* GeSi5N8 (Pm), +1.5% biaxial strain in the (001) plane: GGA-PBEsol distance from nitrogen to the furthest atom in its first coordination sphere 1.844 Å, out-of-plane strain ε⊥ for the (001) orientation -1.125 %
* Sc3InN4 (Cmmm): GGA-PBEsol distance from nitrogen to the furthest atom in its first coordination sphere 2.331 Å
* TaNbCN (Pm), +1.5% uniaxial strain along [100]: r2SCAN meta-GGA distance from nitrogen to the furthest atom in its first coordination sphere 2.189 Å, mean lateral strain ε_lat -0.534 %
* BN (Fmm2), at a pressure of 1 GPa: rev-vdW-DF2 distance from nitrogen to the furthest atom in its first coordination sphere 1.448 Å, volume change -2.585 %
* AlGaB4N6 (Pm), -3% biaxial strain in the (001) plane: r2SCAN meta-GGA distance from nitrogen to the furthest atom in its first coordination sphere 1.641 Å, out-of-plane strain ε⊥ for the (001) orientation 0.799 %
* TaNb2N3 (Amm2), +4.5% uniaxial strain along [010]: GGA-PBEsol distance from nitrogen to the furthest atom in its first coordination sphere 2.253 Å, mean lateral strain ε_lat -0.979 %
* CuAlNBr (I2_12_12_1), -0.8% isotropic strain within the (001) plane: GGA-PBEsol distance from nitrogen to the furthest atom in its first coordination sphere 1.898 Å, out-of-plane strain ε⊥ for the (001) orientation 0.761 %
* WMo2N3 (Cmc21), at 2.5 GPa: r2SCAN meta-GGA distance from nitrogen to the furthest atom in its first coordination sphere 2.193 Å, volume change -0.670 %